{"compound": "hydroxylated monoclinic ZrO2(-111) surface (4.5 bridging OH/nm²)", "system": "F atom (in CF; bonded to C) of reacted CF2 (split into CHFO (with OH from the slab, on Zr) and F (on Zr)), coverage = 0.75/nm2", "method": "r2SCAN ΔSCF on r2SCAN+rVV10 geometries", "remark": "not checked against measurements; other products may be lower", "initial-state term of ΔE_B(F 1s) relative to F attached to C in CF2 gas [eV]": 0.01}
{"compound": "amorphous-phase Ru36W24C40", "system": "quenched from the melt", "method": "PBEsol", "remark": "some light atoms bonded to each other; not fully relaxed; a learned potential made the glass", "closest W···W contact [Å]": 2.63, "shortest W–Ru nearest-neighbor distance [Å]": 2.47, "shortest W–C nearest-neighbor distance [Å]": 1.98, "closest Ru···Ru contact [Å]": 2.50, "shortest Ru–C nearest-neighbor distance [Å]": 1.93, "closest C···C contact [Å]": 1.39}
{"compound": "the aqueous cleavage of the Si-O bond of SiF3-OSi(OH)3 (a cluster model of SiO2) by H3PO4 with H3O⁺", "system": "3 further explicit waters, etchant at 1 mol/L, its parts already together, a second alternative to the lowest path found, associative path", "method": "r2SCAN-D4/SMD//B3LYP-D4", "remark": "this method missed its lab check", "Gibbs free energy barrier at 25 °C (largest rise from the reactants or any preceding minimum) [kJ/mol]": 64.2}
{"compound": "tungsten disilicide", "space_group": "I4/mmm", "system": "Cl_i, Cl incorporated from HCl with loss of H2, at its preferred site coordinated to 2 W and 6 Si", "method": "RPBE on rescaled r2SCAN geometries", "remark": "not checked against measurements", "solution energy E_sol excluding zero-point energy [eV]": 9.46, "solution energy with zero-point vibrational energy (ZPVE) evaluated at the r2SCAN level [eV]": 9.49}
{"compound": "monoclinic hafnium oxide", "system": "Ti_Hf–Mg_Hf, overall spin moment 0 μB when the defect charge is 0, 1 μB when it is -1, metastable arrangement when it is 0", "method": "DD-r2SCAN", "remark": "may be a broken-symmetry spin state; one charge is never the lowest (negative U); the host also self-traps holes; such values missed their lab check", "E_abs for hole photoemission to the valence band from q = 0 (vertical) [eV]": 2.31}
{"compound": "bixbyite yttrium oxide", "system": "F_O–Ca_Y, charge-state-specific ground-state geometry", "method": "HSE06", "remark": "not checked against measurements", "V_rel (q = 0) [Å³]": 2.7, "lowest (most negative or least positive) strain derivative of the formation energy among defect orientations, (001) biaxial tension, q = 0 [meV/%]": -35, "largest (most positive or least negative) strain derivative of the formation energy among defect orientations, (001) biaxial tension, q = 0 [meV/%]": -19, "minimum ∂E_form/∂ε over orientations, uniaxial tension along [110] with lateral relaxation, charge state 0 [meV/%]": -15, "rate of change of the formation energy with uniaxial-stress tensile strain along [110], q = 0, highest value over orientations [meV/%]": -4}
{"compound": "vertical heterostructure of bottom MoSe2 (AbA), middle WSe2 (BcB) and top MoSe2 (AbA) monolayers", "system": "sites labeled bottom to top, uppercase for anions and lowercase for cations, strained to the same lattice parameter", "method": "optB86b-vdW", "remark": "not checked against measurements; sensitive to the choice of valence shells", "interlayer binding energy per van der Waals gap [meV Å⁻²]": 24.74}
{"compound": "amorphous In-Ga oxide (In:Ga = 3:1)", "system": "O atom (bonded to 3 In and 1 Ga at 1.98 to 2.22 Å), defect-free, quenched sample 8", "method": "r2SCAN", "remark": "such values missed their lab check; a learned potential made the glass", "¹⁷O quadrupolar coupling constant C_Q [MHz]": 2.85, "electric field gradient asymmetry parameter": 0.47}
{"compound": "reaction Co(iPr-amd)2* → Co(CH3CH(CH3)NC(CH3)NC(CH3)CH3)(iPr-amd)* + H* on Co/Si-terminated CoSi(100) precovered with 3.8 I per nm²", "system": "1.56 nm² cell, iPr-amd: N,N'-diisopropylacetamidinate", "method": "optB88-vdW//rev-vdW-DF2", "remark": "the same calculation in rev-vdW-DF2 missed its lab check on clean surfaces' barriers; the program warned about an electronic state; the search may have missed a lower arrangement of the layer; it binds differently on the clean surface", "ΔE_TS relative to the clean surface (gas-phase reference for both) [eV]": 2.00}
{"compound": "alpha-quartz SiO2", "space_group": "P3221", "system": "Al on Si's site next to N on O's site, in its lowest form at each charge", "method": "HSE06", "remark": "the supercell may bias an open shell's anisotropy; not checked against measurements", "lowest principal value of the force dipole tensor at defect charge q = 0 (positive when it dilates the crystal) [eV]": 0.6, "intermediate eigenvalue of the elastic dipole tensor in charge state 0 (positive for lattice expansion) [eV]": 2.9, "largest principal value of the elastic dipole tensor in charge state 0 (positive for lattice expansion) [eV]": 6.4}
{"compound": "amorphous multicomponent oxide with In, Ga and Zn cations in a mole ratio of 3:1:1", "system": "In atom (bonded to 5 O; to 6 O without the defect; 2.84 Å from the defect) at an O vacancy holding one H (charge -1; as H on metal; the missing O was bonded to 2 In and 2 Zn; nearest metals Zn at 1.7 Å, Zn at 1.9 Å, In at 2.4 Å, Zn at 2.5 Å and Ga at 3.2 Å)", "method": "r2SCAN", "remark": "such values missed their lab check, which had only other elements; a learned potential made the glass; it may ionize in a larger cell; metals trap two of the electrons, and in HSE06 such forms are almost never as stable as charge +1; includes a lasting rearrangement of the glass", "C_Q(¹¹⁵In) [MHz]": -97, "electric field gradient asymmetry parameter": 0.62}
{"compound": "a-HfO2/a-Al2O3 stack", "system": "O atom (bonded to 3 Hf at 2.04 to 2.36 Å; 4.7 Å from the defect's centre; 3.3 Å into the amorphous HfO2 from the other interface) at an O vacancy (charge 0; 4.1 Å into the amorphous HfO2 from the interface) in a stack", "method": "HSE06 ΔSCF", "remark": "atoms' shifts narrowly missed their lab check; one small model of the interface", "E_B(O 1s, with defect) − E_B(O 1s, same atom without defect) [eV]": -0.06}
{"compound": "shorted BaTiO3-based FeCAP (P4mm phase, (001) orientation) with Pt(001) electrodes", "system": "17-cation-plane film, BaO termination, fcc Pt strained to fit the film, abrupt single-domain, full Sr replacement of the outermost cations at the top interface, P away from the top interface, planes counted from the top interface, which P points away from", "method": "r2SCAN+rVV10", "remark": "not checked against measurements", "out-of-plane polar cation–anion displacement δ_z in cation plane 1 [Å]": 0.38, "out-of-plane polar cation–anion displacement δ_z in cation plane 2 [Å]": 0.11, "out-of-plane polar cation–anion displacement δ_z in cation plane 3 [Å]": 0.17, "out-of-plane polar cation–anion displacement δ_z in cation plane 4 [Å]": 0.15, "out-of-plane polar cation–anion displacement δ_z in cation plane 5 [Å]": 0.14, "out-of-plane polar cation–anion displacement δ_z in cation plane 6 [Å]": 0.15}
{"compound": "pristine MgO(100)", "system": "etch step PF3(g) → F (on 2 Mg) + PF2 (on 2 Mg and 1 O), with the surface's Mg-O parted (PF3 breaking its P-F bond), 1.41 nm² surface cell", "method": "r2SCAN+rVV10", "remark": "the saddle covers only a later part of the step; the saddle may be that of another motion", "change Δp in the outward component of the cell's electric dipole moment from the starting surface to the activated complex [e Å]": -0.48}
{"compound": "bare Ge(100) in the p(2×2) buckled-dimer reconstruction", "system": "C atom (bonded to 3 H and C; one of 2 alike) of intact adsorbed acetone, coverage = 0.78/nm2", "method": "PBEsol ΔSCF on r2SCAN+rVV10 geometries", "remark": "not checked against measurements", "C 1s chemical shift with respect to C bonded to 3 H and C in acetone vapor [eV]": -2.05}
{"compound": "(111) face of bare platinum", "system": "ordered monolayer of the phosphonic acid C8H19O3P (R-PO(OH)2 → RPO3* + H2, R = octyl)", "method": "BEEF-vdW on rev-vdW-DF2 geometries", "remark": "this kind of calculation missed its lab check", "SAM packing density with the lowest energy per adsorbate (3.75 vs 4.28 vs 5) [molecules/nm²]": 3.75}
{"compound": "AlOF (amorphous)", "system": "ligand transfer F* + Zn(CH3)2 → CH3* + ZnF(CH3), which hands CH3 to a top Al atom (originally bonded to 4 F and 2 O), 1.39 nm² surface cell", "method": "RPBE//r2SCAN+rVV10", "remark": "r2SCAN+rVV10 missed its lab check on barriers; a higher saddle may lie on the way; a lower path may exist; a more strongly bound state lies off this path; one site of one small amorphous model; the barrier may be largely the molecule's release from another site; the starting site has a lower form", "E_a,overall (largest rise from any state to a later one, incl. desorption) [eV]": 1.72}
{"compound": "loss of a C atom from CHC* to the Ir(100) surface, leaving CH* + C*", "method": "harmonic transition-state theory on r2SCAN+rVV10//rev-vdW-DF2", "remark": "the same calculation in rev-vdW-DF2 missed its lab check on barriers", "base-10 logarithm of the forward reaction rate constant in s⁻¹ at 200 °C": -0.9, "base-10 logarithm of the forward reaction rate constant in s⁻¹ at 300 °C": 1.6, "base-10 logarithm of the forward reaction rate constant in s⁻¹ at 400 °C": 3.3, "base-10 logarithm of the per-site reverse rate constant in s⁻¹ at 300 °C and unit coverages": -5.1}
{"compound": "tantalum hemicarbide", "space_group": "P-3m1", "system": "Rh dissolved, rich limits from the elemental reference phases or the onset of spontaneous vacancy formation, neglecting secondary compound phases", "method": "r2SCAN", "remark": "this method missed its lab check", "equilibrium activation energy for diffusion by the Ta vacancy mechanism, relative to its most stable site (Ta-rich limit) [eV]": 8.02, "Q (V_Ta mechanism, equilibrium, C-rich, from the most stable site) [eV]": 6.93}
{"compound": "diffusion of the Al self-interstitial along the coincidence interface of RuAl(110) with Ti(0001)", "system": "10:18 surface unit cells, twist angle 5.3°, in-plane strain in Ti of -2.2% and -4.2%", "method": "PBEsol", "remark": "the same calculation in r2SCAN missed its lab check; an idealized interface; metastable, as the host can rebuild around the defect; a path might leave an antisite behind; may depend on the cell's width; the defect's lowest form includes an antisite, and might come apart", "minimum migration barrier over directions, relative to the bulk value [eV]": 2.37, "migration barrier in the easiest direction minus the bulk's, plus the segregation energy [eV]": -0.32}
{"compound": "amorphous multicomponent oxide with In, Ga and Zn cations in a mole ratio of 2:1:2", "system": "O atom (bonded to 3 In; 3.87 Å from the defect) at interstitial H (charge -1; as H on metal; nearest metals In at 1.8 Å, Zn at 1.9 Å, Ga at 2.7 Å, Zn at 2.8 Å and In at 3.6 Å)", "method": "LAK on r2SCAN geometries", "remark": "such values missed their lab check; a learned potential made the glass; usually not the lowest form at this charge; includes a lasting rearrangement of the glass", "¹⁷O quadrupolar coupling constant C_Q [MHz]": 3.99}
{"compound": "V at the coincidence interface of Cu(111) with Si-terminated 3C-SiC(111)", "system": "one solute atom per 0.72 nm², matched at 13:9 surface cells, rotated by 13.9°, SiC strained by -1.4% and -1.4%", "method": "r2SCAN", "remark": "not checked against measurements; an idealized interface, with no sites tried inside the SiC", "solute segregation energy to the lowest-energy site from a substitutional site in bulk Cu (negative if bound) [eV]": -0.91}
{"compound": "4H-silicon carbide", "space_group": "P63mc", "system": "H_C, 4H, C k site, -1 charge state, off-center H", "method": "r2SCAN", "remark": "rough, as a distortion around the defect is nearly unstable", "smallest eigenvalue of the on-site force-constant matrix of H [eV/Å²]": 2.7, "middle eigenvalue of the on-site force-constant matrix of H [eV/Å²]": 2.9, "H self-force constant along the stiffest principal axis [eV/Å²]": 12.8}
{"compound": "Al2O3 on Ga-terminated GaAs(001)", "system": "O atom (bonded to 1 Al at 1.78 Å and 2 Ga at 1.85 to 2.26 Å; 2.3 Å from the defect's centre; 0.2 Å into the amorphous Al2O3 from the interface) at a Ga dangling bond (backed by two As and one O) (charge -1; 0.2 Å into the GaAs from the interface) in a stack", "method": "HSE06 ΔSCF", "remark": "atoms' shifts narrowly missed their lab check; one small model of the interface; includes a wider rearrangement of the stack", "E_B(O 1s, with defect) − E_B(O 1s, same atom without defect) [eV]": -0.95}
{"compound": "C dangling-bond centre (C adatom, hollow site, three Si neighbours) near the SiO2 interface of polar-face 4H-SiC, model 4", "system": "0.5 Å into the amorphous SiO2 from interface 1, the Si face, (0001), of 4H-SiC against SiO2, total charge 0, reaction: C• + H2 → C-H + H", "method": "r2SCAN+rVV10", "remark": "one path at one site in one model; the same calculation in HSE06 missed its lab check", "reaction energy from isolated reactants to isolated products [eV]": 0.04}
{"compound": "the reaction N(CH3)2* → CH3NCH2* + H* on Ni/Si-terminated NiSi(010) (axes b < a < c)", "method": "harmonic transition-state theory on optB88-vdW//rev-vdW-DF2", "remark": "the same calculation in rev-vdW-DF2 missed its lab check on barriers; the barrier may be too low, as DFT didn't follow the whole path", "base-10 logarithm of the forward reaction rate constant in s⁻¹ at 200 °C": 6.6, "base-10 logarithm of the forward reaction rate constant in s⁻¹ at 300 °C": 7.8, "base-10 logarithm of the forward reaction rate constant in s⁻¹ at 400 °C": 8.6, "base-10 logarithm of the per-site reverse rate constant in s⁻¹ at 300 °C and unit coverages": 3.2}
{"compound": "TiB2", "space_group": "P6/mmm", "system": "interstitial Sn", "method": "optB86b-vdW on r2SCAN geometries", "remark": "not checked against measurements; may not be converged with the cell's size; it pushes an atom of B off its site", "solution energy of Sn relative to bulk Sn [eV]": 13.64}
{"compound": "In interstitial near the amorphous HfO2/amorphous In3GaZn2O8 interface", "system": "5.3 Å into the amorphous HfO2 from interface 1, bonded to 6 O at charge +3, bonded to 1 Hf + 4 O at charge +1", "method": "HISS", "remark": "one site in one model; a metastable level in HSE06; includes a wider rearrangement of the stack; the defect moves or rebonds away from this site; not converged with the cell's size; the same calculation in HSE06 missed its lab check", "trap energy E_T − E_V for the +2/+1 transition, with respect to the a-In3GaZn2O8 valence band [eV]": 2.61}
{"compound": "shorted capacitor of polar (Pca21) Hf0.5Zr0.5O2 (001) on Ti-ended TiN(111) and under Au(111)", "system": "8 cation planes thick, ordered alloy, rock-salt TiN and fcc Au strained to fit the film, abrupt single-domain model, polarization counted from cubic fluorite, at the bottom electrode", "method": "r2SCAN+rVV10", "remark": "this method missed its lab check; an electrode reconstructed; includes any change in the interface's bonding", "change in electron Schottky barrier height on polarization reversal (P away from minus toward the electrode) [eV]": 0.88, "λ_eff [Å]": 0.071}
{"compound": "amorphous In-Ga-O with In:Ga = 2:1", "system": "O atom (neighbours Ga at 1.87 Å (which has 3 O), In at 2.14 Å (5 O), In at 2.25 Å (5 O), In at 2.33 Å (6 O); 2.59 Å from the defect) at an O vacancy (charge +1; the missing O was bonded to 2 In and 1 Ga; nearest metals Ga at 1.8 Å, In at 2.1 Å, In at 2.3 Å, In at 3.2 Å and Ga at 3.3 Å)", "method": "HSE06 on r2SCAN geometries", "remark": "not checked against measurements; a learned potential made the glass; the structure isn't a minimum in HSE06; it may ionize in a larger cell; this form is never the stable one in HSE06", "A_iso(¹⁷O) [MHz]": -71.7, "¹⁷O hyperfine principal value (smallest in magnitude) [MHz]": -61.5, "¹⁷O hyperfine principal value (intermediate in magnitude) [MHz]": -61.8, "principal ¹⁷O HFCC (largest in magnitude) [MHz]": -92.0}
{"compound": "HCHO* → CH2* + O* on Rh(111) precovered with 6.0 Cl/nm²", "system": "surface cell area 1.01 nm²", "method": "RPBE//rev-vdW-DF2", "remark": "not checked against measurements", "reaction energy with each species adsorbed separately [eV]": 0.36}
{"compound": "elementary step NH2(ads) + O(ads) → NH(ads) + OH(ads) on tetragonal MoSi2(110) (Mo/Si termination)", "method": "harmonic transition-state theory on RPBE//rev-vdW-DF2", "lg(k_f/s⁻¹) at 200 °C, site-normalised, unit coverages": 1.9, "lg(k_f/s⁻¹) at 300 °C, site-normalised, unit coverages": 3.8, "lg(k_f/s⁻¹) at 400 °C, site-normalised, unit coverages": 5.2, "base-10 logarithm of the per-site reverse rate constant in s⁻¹ at 300 °C and unit coverages": 4.7}